Computed values

FrVTe2 (space group C2/c), Cs substituting for Fr, 25% Cs / HSE (remark: doubtful) / calculated largest spacing between adjacent energy levels near the Fermi level: 0.601 eV / calculated energy separation between the highest filled and lowest empty states: 0.601 eV